Simulation summary

ZnSbO3F (Cm); r²SCAN+rVV10; bulk modulus B$_{0}$ 178 GPa
Ga1 Nb1 Zn2 (P4/mmm); revTPSS; D$_{calc}$ 8.29 g cm⁻³; electronic density of states at the Fermi level N(E$_{F}$) 0.21 per eV per atom